Simulation summary

| Formula | Case | Method | Remark | Excess specific resistance relative to the clean boundary [fΩ m²] | Specific resistance (resistance × area) [fΩ m²] | Mean electron reflection probability [%] | Landauer conductance per unit cross-sectional area [×10¹⁵ S/m²] |
|---|---|---|---|---|---|---|---|
| Ag at the Σ5 (001) twist grain boundary in fcc Cu | substituting for Cu, 1.56 solute atoms per nm² | r2SCAN + Landauer transport | this method missed its lab check on pure metals' clean boundaries; may not be converged | 0.002 | 0.160 | 15.1 | 0.9403 |
| intergranular Co in hcp Ru (Σ7 (0001) twist boundary) | substituting for Ru, 2.26 solute atoms per nm² | LDA + Landauer transport | the same calculation in r2SCAN missed its lab check on pure metals' clean boundaries; what a magnetic solute adds depends strongly on the functional; the functionals differ on the solute's moment; may not be converged; its magnetic state is unsure | -0.013 | 0.609 | 50.6 | 0.8309 |